An O atom (bonded to 4 Zn; 3.68 Å from the defect) at interstitial H (charge -1; as a hydroxyl; nearest metals Zn at 2.3 Å, Zn at 2.3 Å, Zn at 2.4 Å, Zn at 2.4 Å and Zn at 2.5 Å) in non-crystalline Ga-Zn oxide of metal composition Ga:Zn = 1:5 was studied in HSE06 on r2SCAN geometries (remark: such values missed their lab check; a learned potential made the glass; it may ionize in a larger cell; metals trap two of the electrons, and in HSE06 such forms are almost never as stable as charge +1; includes a lasting rearrangement of the glass; the sign means little, as η is near 1), where its ¹⁷O QCC (C_Q) equals 1.86 MHz.
An O atom (bonded to 2 In and 1 Ga; 3.76 Å from the defect) at an O vacancy with one H 2.2 Å away (charge -1; as H on metal; the missing O was bonded to 2 Ga and 1 Zn; the metals nearest to the vacant site are Ga at 1.6 Å, Ga at 1.6 Å, Zn at 2.1 Å, Ga at 3.2 Å and Zn at 3.4 Å) in non-crystalline InGaZnO4 formed by cooling at 3 kelvin per picosecond was studied in LAK on r2SCAN geometries (remark: such values missed their lab check; a learned potential made the glass; metals trap two of the electrons, and in HSE06 such forms are almost never as stable as charge +1), where its ¹⁷O QCC (C_Q) equals 4.99 MHz.